Simulation summary

Q: What does hybrid DFT (HSE06) give for GeSiO(PO4)2 (P1)?
A: The calculated band gap is 7.09 eV.